r2SCAN gives Bi2CuPd9 (P4/mmm) an ε1 at 633 nm of -8.3 and an imaginary permittivity ε″ at 633 nm of 30. r2SCAN predicts that Y4CNS2 (P-3m1) has an ε1 at 633 nm of 7.8 and an imaginary permittivity ε″ at 633 nm of 4.5.